Calculated properties

| compound | space group | method | shear modulus [GPa] | Young's modulus [GPa] |
|---|---|---|---|---|
| AlZrPt2 | P63/mmc | r2SCAN | 72 | 191 |
| ZrCr2ScF12 | P1 | r2SCAN+U | 21.7 | 43 |
| Rh3Ru2 | P-3m1 | r2SCAN | 174 | 437 |
| BiEu4SbO | I4mm | r2SCAN+rVV10 | 27.4 | 69 |
| RbCo2TeO6 | P312 | r2SCAN+rVV10 | 30 | 79 |
| CoGdSi | P4/nmm | r2SCAN | 63 | 153 |
| NiCaSi | Pnma | r2SCAN | 39 | 102 |
| NaKSi8 | P2/m | r2SCAN+rVV10 | 18.3 | 46.4 |